{"formula": "the aqueous cleavage of the Si-O bond of SiF3-OSiH3 (a cluster model of SiO2) by F⁻", "case": "6 further explicit waters, etchant at 1 mol/L, associative path", "xc": "PBE0-D3(BJ)/SMD//B3LYP-D4", "remark": "this method missed its lab check", "Gibbs energy of the first intermediate relative to the separated reactants (adduct, 25 °C) [kJ/mol]": -29.4, "Gibbs energy of the second transition state relative to the separated reactants (Si-O forms, 25 °C) [kJ/mol]": -6.9, "Gibbs energy of the second intermediate relative to the separated reactants (adduct, 25 °C) [kJ/mol]": -29.8, "Gibbs energy of the third intermediate relative to the separated reactants (adduct, 25 °C) [kJ/mol]": -12.2, "Gibbs energy of the fourth intermediate relative to the separated reactants (adduct, 25 °C) [kJ/mol]": -12.1, "Gibbs energy of the fifth transition state relative to the separated reactants (Si-O breaks, 25 °C) [kJ/mol]": -0.7}
{"formula": "NH2O⁻-induced Si–Si bond breaking in water at a SiF2-Si edge position of the H-passivated Si10 cage mimicking Si(100)", "case": "3 further explicit waters, etchant at 1 mol/L, associative path", "xc": "PBE0-D3(BJ)/SMD//B3LYP-D4", "remark": "this method missed its lab check", "Gibbs energy of the first intermediate relative to the separated reactants (adduct, 25 °C) [kJ/mol]": -37.4, "Gibbs energy of the second transition state relative to the separated reactants (Si-O forms, 25 °C) [kJ/mol]": -3.9, "Gibbs energy of the second intermediate relative to the separated reactants (adduct, 25 °C) [kJ/mol]": -12.6, "Gibbs energy of the third intermediate relative to the separated reactants (adduct, 25 °C) [kJ/mol]": -38.2, "Gibbs energy of the fourth intermediate relative to the separated reactants (with the bond broken and a new group on the center, 25 °C) [kJ/mol]": -44.9, "Gibbs energy of the fifth transition state relative to the separated reactants (H transfer, 25 °C) [kJ/mol]": -40.6}
{"formula": "the aqueous cleavage of the P-O bond of PO(OH)2-OPO(OH)2 (a cluster model of phosphosilicate glass) by HF with H3O⁺", "case": "3 further explicit waters, etchant at 1 mol/L, its parts already together, associative path", "xc": "LC-ωPBE-D3(BJ)/SMD//B3LYP-D4", "remark": "this method missed its lab check", "Gibbs energy of the first intermediate relative to the separated reactants (adduct, 25 °C) [kJ/mol]": 35.2}
{"formula": "Si(NHSiH3)2(NH2)-NH2 + H3PO4 reaction in water (Si–N bond breaking, silicon nitride cluster model)", "case": "3 further explicit waters, etchant at 1 mol/L, associative path", "xc": "LC-ωPBE-D3(BJ)/SMD//B3LYP-D4", "remark": "this method missed its lab check", "Gibbs energy of the first intermediate relative to the separated reactants (adduct, 25 °C) [kJ/mol]": -41.9, "Gibbs energy of the second transition state relative to the separated reactants (2 H transfers, 25 °C) [kJ/mol]": -38.7, "Gibbs energy of the second intermediate relative to the separated reactants (adduct, 25 °C) [kJ/mol]": -56.5, "Gibbs energy of the third transition state relative to the separated reactants (Si-N breaks, 25 °C) [kJ/mol]": -36.9}
{"formula": "Ge-O bond breaking by HCl(aq) in GeO modeled as a Ge(OH)-OGeOH cluster", "case": "3 further explicit waters, etchant at 1 mol/L, its parts already together, associative path", "xc": "r²SCAN-D4/SMD//B3LYP-D4", "remark": "this method missed its lab check", "Gibbs energy of the first intermediate relative to the separated reactants (adduct, 25 °C) [kJ/mol]": -30.0, "Gibbs energy of the second transition state relative to the separated reactants (H transfer, 25 °C) [kJ/mol]": -15.5, "Gibbs energy of the second intermediate relative to the separated reactants (adduct, 25 °C) [kJ/mol]": -21.7, "Gibbs energy of the third transition state relative to the separated reactants (H transfer, 25 °C) [kJ/mol]": -15.9, "Gibbs energy of the third intermediate relative to the separated reactants (adduct, 25 °C) [kJ/mol]": -21.7, "Gibbs energy of the fourth transition state relative to the separated reactants (Ge-Cl forms and Ge-O breaks, 25 °C) [kJ/mol]": -3.1}
{"formula": "the aqueous cleavage of the In-O bond of [In(OH)3-OSi(OH)3]⁻ (a cluster model of a silicate of In) by H3PO4", "case": "3 further explicit waters, etchant at 1 mol/L, a path on which the metal first binds the new group", "xc": "LC-ωPBE-D3(BJ)/SMD//B3LYP-D4", "remark": "this method missed its lab check; a structure keeps a stray imaginary mode; includes the metal's uptake of water; the metal may hold too few waters; forms with a further bridge, which can be much lower, were left out", "Gibbs energy of the first intermediate relative to the separated reactants (with the bond whole and a new group other than water on the metal, 25 °C) [kJ/mol]": -70.4}
{"formula": "the aqueous cleavage of the Sn-O bond of Sn(OH)3-OZn(OH)(H2O)2 (a cluster model of an oxide of In, Ga, Zn or Sn, such as IGZO or ITO) by H3PO4", "case": "3 further explicit waters, etchant at 1 mol/L, a path on which the metal first binds the new group", "xc": "PBE0-D3(BJ)/SMD//B3LYP-D4", "remark": "this method missed its lab check; includes the metal's uptake of water; the metal may hold too few waters; forms with a further bridge, which can be much lower, were left out", "Gibbs energy of the first intermediate relative to the separated reactants (with the bond whole and a new group other than water on the metal, 25 °C) [kJ/mol]": -151.2, "Gibbs energy of the third transition state relative to the separated reactants (Sn-O breaks, 25 °C) [kJ/mol]": -104.8, "Gibbs energy of the product complex relative to the separated reactants (25 °C) [kJ/mol]": -127.3}
{"formula": "Ga–As bond cleavage in Ga(OH)2(H2O)-AsH2 (GaAs cluster model) by acetic acid in aqueous solution", "case": "3 further explicit waters, etchant at 1 mol/L, a path on which the metal first binds the new group", "xc": "r²SCAN-D4/SMD//B3LYP-D4", "remark": "this method missed its lab check; includes the metal's uptake of water; the metal may hold too few waters", "Gibbs energy of the first intermediate relative to the separated reactants (with the bond whole and a new group other than water on the metal, 25 °C) [kJ/mol]": -24.5, "Gibbs energy of the second transition state relative to the separated reactants (H transfer, 25 °C) [kJ/mol]": 40.3}